DFT results

r²SCAN+rVV10 run on α-cristobalite SiO2(101) with 4.9 single silanols per nm², surface O atom (bonded to H and Si, and to Hf of the adsorbate; level with the adsorbate-free surface's top heavy atom) beside intact adsorbed Hf(OEt)4, coverage 0.61 per nm² (remark: at best metastable, as a reacted form is lower) finished: bond length O-H = 0.97 Å, bond length O-Si = 1.65 Å, bond length O-Hf (to the adsorbate) = 2.39 Å